At the HSE03+SOC level, Ti₄Si₂CdSb₅ in Amm2 (middle impurity pair) shows a density of states within about 0.4 eV of the Fermi energy of 0.465 states/eV per atom.
According to hybrid DFT (HSE06), a neutral Cu-site vacancy (VCu) in ScCu₂Si in Cmcm (supercell size: 32 atoms, reference: pure elements) (remark: doubtful: it includes the strain energy of another functional's geometry) has a ΔEf of 1.32 eV.
At the DFT (r2SCAN) level, IrPt₇Ni₂ in Cm (remark: doubtful: it includes the strain energy of another functional's geometry) shows a formation energy from the elements of -0.02 eV atom⁻¹.
At the hybrid DFT (HSE06) level, a (112̄0) slab of WC-type ruthenium monoboride (t_film = 7.1 Å) shows a calculated band-gap energy of 0.00 eV.